DFT results

* PuPd2 (Fd-3m): DFT (PBEsol) N(E) within ~0.4 eV of EF 2.290 states/eV per atom, spin polarisation in the vicinity of the Fermi level 78.68 %, maximum local spin moment 5.042 Bohr magnetons
* Ti3GeC (Cmcm), (110) surface, 6.0 Å film: DFT (PBEsol) N(E) within ~0.2 eV of EF 0.941 states/eV per atom